substitutional Co at the Al site of the Σ5 (310)[001] symmetric tilt grain boundary in CsCl-type RhAl, one solute per 0.84 nm² of boundary area
functional: DFT (r2SCAN)
remark: not checked against measurements
minimum segregation energy over all sites, relative to a substitutional site in bulk RhAl (negative if bound): -0.27 eV